According to optB88-vdW, Ge₂NBr (Pmn2₁) (remark: doubtful: it includes the strain energy of another functional's geometry) has an E_f of -0.3 eV atom⁻¹.
According to PBE, Tl₃NS₃ (R3m) has an E_f of 0.1 eV atom⁻¹.
According to PET-OMat-S (machine-learned potential), Y₃ThP₈ (Pm) has an E_f of -1.0 eV atom⁻¹.
According to PBEsol+D3(BJ), Si₃C₂Ge (I4̄m2) (remark: doubtful: it includes the strain energy of another functional's geometry) has an E_f of 0.1 eV atom⁻¹.
According to LAK, Pd₄GeSi₃ (Pm) (remark: doubtful: it includes the strain energy of another functional's geometry) has an E_f of -0.3 eV atom⁻¹.
According to PBE, SrZn₃Cu₂ (P6/mmm) (remark: doubtful: it includes the strain energy of another functional's geometry) has an E_f of -0.2 eV atom⁻¹.
At the SCAN level, Al₆PAs₅ (Pm) (remark: doubtful: it includes the strain energy of another functional's geometry) shows an E_f of -0.6 eV atom⁻¹.
At the PBE level, Pb₃CdZnSe₅ (Cm) shows an E_f of -0.5 eV atom⁻¹.